Computed values

gaseous BCl2(OH) (name: dichloro(hydroxy)borane) was studied in r2SCAN-D4//ωB97X-D3(BJ) (remark: not checked against measurements), where its vertical IP equals 11.27 eV and its adiabatic ionization energy equals 10.95 eV.
Antisite carbon on the silicon sublattice neighboring oxygen in an interstitial position (C_Si–O_i) in 4H-silicon carbide (ground-state structure at each charge state q) was studied in hybrid DFT (HSE06) (remark: not checked against measurements), where its ΔEf (q = 0) at a hydrostatic volume change ΔV/V0 = -1.5% equals -22 meV, its ΔEf (q = 0) at a hydrostatic volume change ΔV/V0 = +1.5% equals 20 meV, its change in defect formation energy at -2% biaxial strain in the (001) plane for charge state 0 equals -486 meV, its change in defect formation energy at +2% biaxial strain in the (001) plane for charge state 0 equals 410 meV, its formation enthalpy change of the defect in charge state 0 with uniaxial loading along [100] to -1% strain, preferred orientation equals -125 meV and its formation enthalpy change of the defect in charge state 0 with uniaxial loading along [100] to +1% strain, preferred orientation equals 60 meV.
Within ωB97M-V//ωB97X-D3(BJ), the gas-phase reaction GeClI2⁻ → GeI2 + Cl⁻ (remark: not checked against measurements) is found to have a dissociation energy at 0 K of 2.45 eV.
Within a collision-limit estimate on ωB97M-V//PBE0-D3(BJ), the gas-phase reaction V(NtBu)Cl3 → V(NtBu)Cl2 + Cl (remark: not checked against measurements) is found to have a log10 of an upper bound on the high-pressure rate constant in s⁻¹ at 200 °C of -17.0, a log10 of an upper bound on the high-pressure rate constant in s⁻¹ at 300 °C of -10.9 and a log10 of an upper bound on the high-pressure rate constant in s⁻¹ at 400 °C of -6.6.
an isolated neutral Ni–Nb atom pair (most stable electronic state found) was studied in scalar-relativistic r2SCAN, where its excitation energy from the lowest to the next electron configuration found at 1.5 Å equals 0.01 eV, its excitation energy from the lowest to the next electron configuration found at 1.6 Å equals 0.06 eV, its excitation energy from the lowest to the next electron configuration found at 1.8 Å equals 0.16 eV and its excitation energy from the lowest to the next electron configuration found at 2 Å equals 0.21 eV.
The reaction MoCp2H2 → MoH(C5H5)2* + H* (MoCp2H2 = bis(cyclopentadienyl)dihydridomolybdenum) on bare Cu(111) surface (0.88 nm² surface unit cell) was studied in optB88-vdW//r2SCAN+rVV10 (remark: not checked against measurements), where its adsorbed-product state energy with respect to the isolated reactants equals -0.74 eV.
The reaction Si2H6(g) → Si2H5* + H* (dissociative adsorption; Si2H5 goes to the Ge atom and H to the Si atom) at neighbouring atoms of two dimers in one row (bare Si and bare Ge) on clean Si(001) 2×1 (surface cell area 2.36 nm²) was studied in r2SCAN+rVV10 (remark: this method missed its lab check on barriers; a state with two lone dangling bonds may have a lower, spin-polarized form), where its transition-state energy relative to the adsorbed state equals 0.45 eV, its transition-state energy relative to the separated reactants equals -0.16 eV, its reverse barrier equals 1.93 eV and its overall barrier height, largest energy difference between any state and a later, higher one equals 0.45 eV.
the Ruddlesden–Popper (RP) compound Sr2HfO4 (fully relaxed, space group P42/ncm) was studied in DFT (PBEsol) (remark: not checked against measurements), where its lowest non-acoustic phonon frequency at the gamma point (28-atom cell, LO-TO splitting omitted) equals 44 cm^-1 and its frequency of the highest zone-center optical mode (28 atoms per cell, no LO/TO splitting) equals 816 cm^-1.
Within PBEsol ΔSCF on r2SCAN+rVV10 geometries, a surface F atom (bonded to 2 Hf; 0.2 Å below the adsorbate-free surface's top heavy atom; one of 3 alike) beside intact adsorbed SiMe2(NMe2)2 on fluorinated monoclinic HfO2(-111), with 18.3 F per nm² (coverage 0.76 per nm²) (remark: its lab check passed, but had no case like this; the surface is metastable, as it has a lower form; a bond of the surface opens) is found to have a F 1s binding energy (referenced to the vacuum level of the adsorbate-free surface, calibrated to one measured line) of 692.65 eV.
the reaction N2H4* + O* → NH2NH* + OH* on the Mo(110) surface was studied in rev-vdW-DF2 (remark: the barrier may be too low, as DFT didn't follow the whole path), where its stretched N-H bond length in the TS geometry (bond breaking) equals 1.39 angstrom, its length of the forming H-O bond in the transition state equals 1.14 angstrom, its TS imaginary mode frequency with a frozen slab (absolute value) equals 652 cm^-1, its net QTAIM charge on the adsorbate in the transition state equals -1.05 e and its ΔZPE‡ (forward) equals -0.13 eV.
gaseous Ta(O)H2 (name: dihydridooxotantalum) was studied in binary-encounter-Bethe (BEB) theory on Hartree-Fock orbitals with an ωB97M-V threshold (remark: not checked against measurements; Hartree-Fock's electronic state may differ from DFT's), where its kiz (Maxwellian, Te = 2 eV) equals 2.3e-16 m³/s, its kiz (Maxwellian, Te = 3 eV) equals 1.7e-15 m³/s, its kiz (Maxwellian, Te = 5 eV) equals 1e-14 m³/s and its kiz (Maxwellian, Te = 10 eV) equals 5.1e-14 m³/s.
Within PBE0-D3(BJ)//ωB97X-D3(BJ), the fragmentation of an isolated GeH(NH2)3 molecule into GeH(NH2)2⁻ and NH2 upon electron attachment (remark: not checked against measurements) is found to have a thermochemical threshold Eth(0 K) of 2.26 eV.
Within r2SCAN+rVV10, anatase-phase TiO2 with 2 Al substituted for Ti and 1 O atom removed in a cell of 8 formula units (a single unstressed quasi-random cell) (remark: this method missed its lab check; the anatase cell is partly reconstructed; these methods wrongly put other TiO2 phases below rutile) is found to have an energy relative to rutile of -55.2 meV per formula unit.
an W atom dissolved interstitially in amorphous Ru50Zr50 (relaxed from the largest voids, site-averaged) was studied in RPBE on r2SCAN geometries (remark: not checked against measurements; a learned potential made the glass), where its E_sol (ref. bulk W) equals 1.21 eV.
tetragonal BaCu8P4 [I4/m, No. 87] (r²SCAN geometry) was studied in HSE06 + Boltzmann transport with a constant mean free path (remark: not checked against measurements), where its transverse orbital magnetoresistance Δρ/ρ at Bλ = 100 T nm (averaged over three axes) equals 2.6 %, its transverse orbital magnetoresistance Δρ/ρ at Bλ = 1000 T nm (averaged over three axes) equals 50 %, its orbital Δρ∥/ρ0 averaged over three axes at Bℓ = 100 T·nm equals 1.4 % and its orbital Δρ∥/ρ0 averaged over three axes at Bℓ = 1000 T·nm equals 25 %.
The reaction C2H5O* + H2O → EtOH + OH* at a full inhibitor layer of ethanol (bound by EtOH → C2H5O* + ½ H2; 6.7 per nm²) on bare W(110) surface (1.48 nm² surface unit cell) was studied in r2SCAN+rVV10 (remark: this method missed its lab check on layers' densities and losses), where its transition-state energy relative to the separated reactants equals -0.53 eV and its reaction energy from the separated reactants to the separated products equals -0.55 eV.
Within DFT (r2SCAN), monoclinic Ca2Pt2Ge [C2/c, No. 15] (r2SCAN-relaxed structure, b < c < a) is found to have a vF (Fermi-surface average) of 5.18 ×10⁵ m/s.
Within DFT (r2SCAN), the Σ29 (520)[001] symmetric tilt grain boundary in fluorite CoSi2 (remark: not checked against measurements; may include another fault beside the boundary; a lower structure may exist) is found to have a work of separation of the interface of 3.12 J m-2.
Within hybrid DFT (HSE06), a regular C-C bond with added F near the interface of SiO2 on the polar faces of 4H-SiC (model 4) (1.1 Å from the SiO2/4H-SiC(0001) Si-face interface (interface 1), on the 4H-SiC side) (remark: one site in one model; the passivant doesn't stay bonded at the defect; the defect moves or rebonds away from this site; this method missed its lab check) is found to have an ε(+1/-1) − E_VBM, 4H-SiC of 1.18 eV.
the pre-reactive complex in the gas-phase insertion reaction of MoO2F2 with SiCl2 to give MoO2(SiCl2F)F (spin multiplicity 1) was studied in ωB97X-D3(BJ), where its r(Mo–F) of the scissile bond equals 1.82 angstrom, its Mayer bond order of the Mo–F bond broken in the reaction equals 0.91, its distance between the Mo and Si atoms that become bonded in the reaction equals 3.13 angstrom, its Mayer bond order of the new Mo–Si bond made by the reaction equals 0.11, its distance between the Si and F atoms that become bonded in the reaction equals 3.84 angstrom and its Mayer bond order of the new Si–F bond made by the reaction equals 0.00.
the SiCl3(CH2CH2CH3)···Si(O)(OSiH3)3 reactant complex on the gas-phase pathway to SiCl3(CHCH2CH3) + Si(OH)(OSiH3)3 (doublet; second reactant: a molecular model of a non-bridging oxygen, which is an Si-O radical; surface modeled: silica) was studied in PW6B95-D3(BJ)//ωB97X-D3(BJ) (remark: not checked against measurements), where its H_rel (298 K, separated reactants as zero) equals -31.7 kJ/mol.
the HF-aided reaction of liquid water with Si(SiH3)3-F (a cluster model of silicon after a halogen etch) that breaks the Si-F bond (plus 3 explicit H2O, etchant conc. 1 M, proceeding associatively) was studied in LC-ωPBE-D3(BJ)/SMD//B3LYP-D4 (remark: this method missed its lab check), where its free energy of the pre-reaction complex with respect to the isolated reactants at 25 °C equals 27.4 kJ/mol, its free energy of the adduct intermediate relative to the isolated reactants at 25 °C equals 49.1 kJ/mol, its free energy of the second transition state (Si–F bond breaking and hydrogen transfer) with respect to the isolated reactants at 25 °C equals 66.2 kJ/mol and its product-complex free energy at 25 °C, referenced to the free reactants equals 39.2 kJ/mol.
trigonal diniobium carbide [P-3m1, No. 164] (r²SCAN geometry) was studied in r2SCAN + SOC + Boltzmann transport with a constant mean free path (remark: not checked against measurements; the lattice has imaginary phonons at 295 K in one or more functionals), where its transverse orbital magnetoresistance Δρ/ρ at Bλ = 100 T nm (averaged over three axes) equals 2.5 %, its transverse orbital magnetoresistance Δρ/ρ at Bλ = 1000 T nm (averaged over three axes) equals 86 %, its orbital Δρ∥/ρ0 averaged over three axes at Bℓ = 100 T·nm equals 1.6 % and its orbital Δρ∥/ρ0 averaged over three axes at Bℓ = 1000 T·nm equals 40 %.
Within DFT (r2SCAN), an O atom (bonded to 3 In and 1 Ga; 3.69 Å from the defect) at an O vacancy (charge 0; the missing O was bonded to 2 In and 1 Ga; nearest metals In at 1.7 Å, In at 1.8 Å, Ga at 2.2 Å, In at 3.6 Å and Zn at 3.8 Å) in amorphous 10:1:1 indium-gallium-zinc oxide (remark: such values missed their lab check; a learned potential made the glass; it may ionize in a larger cell) is found to have a ¹⁷O quadrupole coupling constant (C_Q) of -2.01 MHz and an asymmetry parameter η of the electric field gradient tensor of 0.72.
the reaction SiHCl2* → SiCl2* + H* on Ni-terminated δ-Ni2Si(100) (axes b < a < c) was studied in rev-vdW-DF2 (remark: this method missed its lab check), where its activation barrier relative to the adsorbed reactant equals 0.25 eV.
The reaction CH3(g) + H* → CH4(g) (abstraction by a radical) at a surface P atom on In0.5Ga0.5P(001)-(2×2), H-covered (one H per dimer, 1.28 nm² cell) was studied in r2SCAN+rVV10 (remark: not checked against measurements; one random arrangement of the alloy), where its pre-reaction adsorption energy, negative when bound equals -0.11 eV, its reaction energy from separated reactants to separated products equals -1.36 eV, its pre-desorption reaction energy, from separated reactants to adsorbed products equals -1.51 eV and its desorption energy of the gaseous product equals 0.15 eV.
gaseous NiF3 (name: nickel trifluoride) was studied in r2SCAN-D4//ωB97X-D3(BJ) (remark: not checked against measurements; a ground state's spin is unsure), where its adiabatic ionization energy equals 13.58 eV.
A Si atom (bonded to 3 Cl and Si; one of 2 alike) of intact adsorbed Si2Cl6 on bare RuAl(110) (coverage 1.00 per nm²) was studied in r2SCAN on r2SCAN+rVV10 geometries (remark: at best metastable, as a reacted form is lower), where its net Bader charge of the silicon atom in the ground state equals 2.11 e, its Bader charge of Si with the core hole (hole charge included) equals 1.05 e and its core-hole-induced increase in the adsorbate's Bader electron count (overestimates CT) equals 0.95.
The etch step (*Ge)2(*GeCl)GeCl → the surface without it + GeCl2(g) (GeCl2 leaving, with its neighbour's Cl) on Ge(100)-(2×1) surface with every surface dimer terminated by one Cl per atom (surface unit cell of 1.28 nm²) was studied in RPBE//r2SCAN+rVV10 (remark: r2SCAN+rVV10 missed its lab check on desorption; for the first to leave a perfect terrace), where its energy of reaction with the products at infinite separation equals 1.80 eV.
Within a collision-limit estimate on CCSD(T)//PBE0-D3(BJ), the gas-phase reaction SnHEt3 → SnHEt2 + Et (remark: not checked against measurements) is found to have a log10 of an upper bound on the high-pressure rate constant in s⁻¹ at 200 °C of -10.2, a log10 of an upper bound on the high-pressure rate constant in s⁻¹ at 300 °C of -4.9 and a log10 of an upper bound on the high-pressure rate constant in s⁻¹ at 400 °C of -1.2.
Within B3LYP-D4/C-PCM with no outer waters, [Ga(CH4N2S)(H2O)5]3+ in water (octahedral, singlet, ligand bound by 1 S; ligand, in any protonation state: thiourea) is found to have a bond distance d(O–H) for the H with the most positive atomic charge of 0.975 angstrom, an E_ZPE of 499.9 kJ/mol and a ligancy of Ga of 6.
Within harmonic transition-state theory on optB88-vdW//rev-vdW-DF2, the reaction H2* + F* → HF* + H* on Mo/N-terminated β-Mo2N(001) (remark: the same calculation in rev-vdW-DF2 missed its lab check on barriers) is found to have a log₁₀(k1/s⁻¹), forward step, per site with θ = 1 for each adsorbed reactant, T = 200 °C of 0.5, a log₁₀(k1/s⁻¹), forward step, per site with θ = 1 for each adsorbed reactant, T = 300 °C of 2.8, a log₁₀(k1/s⁻¹), forward step, per site with θ = 1 for each adsorbed reactant, T = 400 °C of 4.5 and a log10 kb (s⁻¹ per site, unit coverages) at 300 °C of 12.1.